Simulation summary

When BaSrCl4 (P4/mmm) (+0.8% biaxial strain in the (110) plane) is calculated with HSE06+BSE, the refractive index at 589 nm with excitons is 1.853.

We ran HSE06+BSE on beta-tellurium(VI) oxide (-0.8% uniaxial strain parallel to [0001]) and found that its refractive index at 589 nm with excitons is 2.196.

We ran G0W0+BSE on trigonal AsO$_6$PbSb (P312, no. 149) and found that its refractive index at 589 nm with excitons is 2.104.

We ran G0W0+BSE on rhombohedral perovskite AlBiO$_3$ (+2% biaxial strain parallel to (10$\bar{1}$0)) and found that its refractive index at 589 nm with excitons is 2.470.

When CaIrO3-type aluminium oxide (Cmcm, no. 63) is calculated with HSE06+BSE, the refractive index at 589 nm with excitons is 1.849. When Al2O3 (corundum, R-3c) is measured, the refractive index is 1.76 (average value).

We ran HSE06+BSE on SeOH2 (Pca21) (at 1.5 GPa) and found that its refractive index at 589 nm with excitons is 2.320.

We ran G0W0+BSE on rhombohedral GeIn$_2$O$_6$Zn (R3, no. 146) (-2.4% strain along [0001], no Poisson relaxation) and found that its refractive index at 589 nm with excitons is 2.090.

When rhombohedral CdSc$_2$SnO$_6$ (cadmium scandium tin oxide) (R3, no. 146) (lattice parameters set to MgSc$_2$SnO$_6$ values) is calculated with G0W0+BSE, the refractive index at 589 nm with excitons is 2.159.

When trigonal La$_3$YLu$_2$O$_9$ (lanthanum yttrium lutetium oxide) (P3m1, no. 156) (+1.5% uniaxial strain parallel to [0001]) is calculated with HSE06+BSE, the refractive index at 589 nm with excitons is 2.147.

When orthorhombic MgAl$_2$O$_4$ (magnesium aluminium oxide) (Cmce, no. 64) is calculated with HSE06+BSE, the refractive index at 589 nm with excitons is 1.741. Experiment gives MgAl2O4 (Fd-3m) a refractive index of 1.72 (mean index).

We ran HSE06+BSE on orthorhombic YbI$_2$ (ytterbium diiodide) (Pnnm, no. 58) and found that its refractive index at 589 nm with excitons is 2.212.

We ran HSE06+BSE on rhombohedral O$_6$Pb$_3$Se (R$\bar{3}$, no. 148) and found that its refractive index at 589 nm with excitons is 2.680.